Ca₃Pd₂Zn₉ [Immm, orthorhombic] / r2SCAN / lowest principal resistivity ρ_min at room temperature (phonon scattering only) 17.29 μΩ·cm
beta-zirconium monosilicide / r2SCAN / lowest principal resistivity ρ_min at room temperature (phonon scattering only) 11.42 μΩ·cm
ScHf₅Si₄ [Amm2, orthorhombic] / r2SCAN / lowest principal resistivity ρ_min at room temperature (phonon scattering only) 44.37 μΩ·cm / resistivity anisotropy ρ_max/ρ_min 1.24 / Ziman resistivity ρe-ph at T = 77 K (r²SCAN) 7.65 μΩ·cm / r2SCAN phonon-limited TCR at room temperature 0.374 % per K / r2SCAN Drude scattering time τ at room temperature 9.4 fs / r2SCAN plasma frequency 3.21 eV
Co2FeAl [Fm-3m] / PBEsol / lowest principal resistivity ρ_min at room temperature (phonon scattering only) 5.35 μΩ·cm / average phonon-limited current spin polarization 70 % / absolute value of the average spin polarisation of the phonon-limited current 70 % / maximum spin polarization of the phonon-limited current over all directions 70 %
LaNi4P3 [P4/mmm] / r2SCAN / lowest principal resistivity ρ_min at room temperature (phonon scattering only) 33.74 μΩ·cm
rammelsbergite (nickel diarsenide) [Pnnm, orthorhombic] / PBEsol / lowest principal resistivity ρ_min at room temperature (phonon scattering only) 14.59 μΩ·cm / resistivity anisotropy ρ_max/ρ_min 1.24 / resistivity due to phonon scattering at 77 K, calculated with Ziman's formula 2.28 μΩ·cm / phonon-limited TCR at room temperature 0.371 % per K / Drude scattering time τ at room temperature 15.2 fs / plasma frequency (PBEsol) 4.49 eV
FeB-type titanium monoboride / r2SCAN / lowest principal resistivity ρ_min at room temperature (phonon scattering only) 9.67 μΩ·cm
zirconium sulfocarbide MAX phase / r2SCAN / lowest principal resistivity ρ_min at room temperature (phonon scattering only) 13.27 μΩ·cm
MnCo₃Ge₂ [P3̄m1, trigonal] / PBEsol / lowest principal resistivity ρ_min at room temperature (phonon scattering only) 12.90 μΩ·cm / average phonon-limited current spin polarization 100 % / absolute value of the average spin polarisation of the phonon-limited current 100 % / maximum spin polarization of the phonon-limited current over all directions 100 %
CaAl2Ge2 [P-3m1] / PBEsol / lowest principal resistivity ρ_min at room temperature (phonon scattering only) 45.00 μΩ·cm / resistivity anisotropy ρ_max/ρ_min 1.94 / resistivity due to phonon scattering at 77 K, calculated with Ziman's formula 8.32 μΩ·cm / phonon-limited TCR at room temperature 0.369 % per K / Drude scattering time τ at room temperature 21.8 fs / plasma frequency (PBEsol) 2.04 eV
S-phase MgCuAl₂ / r2SCAN / lowest principal resistivity ρ_min at room temperature (phonon scattering only) 5.26 μΩ·cm
In₃GeO₆ [R3̄, rhombohedral] / r2SCAN / lowest principal resistivity ρ_min at room temperature (phonon scattering only) 21.66 μΩ·cm
LiPd₂Ag₃ [Cmmm, orthorhombic] / r2SCAN / lowest principal resistivity ρ_min at room temperature (phonon scattering only) 3.41 μΩ·cm
Co₂Al₂Ge [P3̄m1, trigonal] / r2SCAN / lowest principal resistivity ρ_min at room temperature (phonon scattering only) 9.83 μΩ·cm
ZrTaC₂ [R3̄m, rhombohedral] / r2SCAN / lowest principal resistivity ρ_min at room temperature (phonon scattering only) 15.88 μΩ·cm
rock-salt niobium(IV) carbide [Fm3̄m, cubic] / r2SCAN / lowest principal resistivity ρ_min at room temperature (phonon scattering only) 23.32 μΩ·cm
yttrium monocarbide [C2/m, monoclinic] / r2SCAN / lowest principal resistivity ρ_min at room temperature (phonon scattering only) 45.52 μΩ·cm
Cu₂ZnMnTe₄ [I4̄2m, tetragonal] / PBEsol / lowest principal resistivity ρ_min at room temperature (phonon scattering only) 67.36 μΩ·cm / average phonon-limited current spin polarization 100 % / absolute value of the average spin polarisation of the phonon-limited current 100 % / maximum spin polarization of the phonon-limited current over all directions 100 %
Sc₅PS₄ [Immm, orthorhombic] / r2SCAN / lowest principal resistivity ρ_min at room temperature (phonon scattering only) 25.23 μΩ·cm
Sc₃Rh₂Ga₉ [Immm, orthorhombic] / PBEsol / lowest principal resistivity ρ_min at room temperature (phonon scattering only) 31.29 μΩ·cm / resistivity anisotropy ρ_max/ρ_min 1.89 / resistivity due to phonon scattering at 77 K, calculated with Ziman's formula 6.68 μΩ·cm / phonon-limited TCR at room temperature 0.361 % per K / Drude scattering time τ at room temperature 12.7 fs / plasma frequency (PBEsol) 3.00 eV
Nb2CH [P3m1] / r2SCAN / lowest principal resistivity ρ_min at room temperature (phonon scattering only) 10.83 μΩ·cm
LaTe3 [Cmcm] / PBEsol / lowest principal resistivity ρ_min at room temperature (phonon scattering only) 20.74 μΩ·cm / resistivity anisotropy ρ_max/ρ_min 63.82 / resistivity due to phonon scattering at 77 K, calculated with Ziman's formula 6.94 μΩ·cm / phonon-limited TCR at room temperature 0.341 % per K / Drude scattering time τ at room temperature 4.8 fs / plasma frequency (PBEsol) 5.63 eV
TbPdSb2 [P4/nmm] / r2SCAN / lowest principal resistivity ρ_min at room temperature (phonon scattering only) 33.20 μΩ·cm
La₄As₃S [Cmmm, orthorhombic] / r2SCAN / lowest principal resistivity ρ_min at room temperature (phonon scattering only) 24.33 μΩ·cm
CaRhIn₄ [Pmma, orthorhombic] / r2SCAN / lowest principal resistivity ρ_min at room temperature (phonon scattering only) 12.31 μΩ·cm
Sc₅Ti₃N₈ [R3̄m, rhombohedral] / r2SCAN / lowest principal resistivity ρ_min at room temperature (phonon scattering only) 15.57 μΩ·cm
Y₃Cu₄Si₄ [Immm, orthorhombic] / r2SCAN / lowest principal resistivity ρ_min at room temperature (phonon scattering only) 13.13 μΩ·cm
Ca7LaN3 [P3m1] / r2SCAN / lowest principal resistivity ρ_min at room temperature (phonon scattering only) 14.38 μΩ·cm
Nb₃GaC₂ [P6₃/mmc, hexagonal] / PBEsol / lowest principal resistivity ρ_min at room temperature (phonon scattering only) 39.42 μΩ·cm / resistivity anisotropy ρ_max/ρ_min 1.96 / resistivity due to phonon scattering at 77 K, calculated with Ziman's formula 4.28 μΩ·cm / phonon-limited TCR at room temperature 0.460 % per K / Drude scattering time τ at room temperature 13.2 fs / plasma frequency (PBEsol) 2.81 eV
Zr2InN [P63/mmc] / r2SCAN / lowest principal resistivity ρ_min at room temperature (phonon scattering only) 29.59 μΩ·cm
Zr2Ga [I4/mcm] / r2SCAN / lowest principal resistivity ρ_min at room temperature (phonon scattering only) 26.51 μΩ·cm
Y₃Se₂S₂ [C2/m, monoclinic] / r2SCAN / lowest principal resistivity ρ_min at room temperature (phonon scattering only) 36.75 μΩ·cm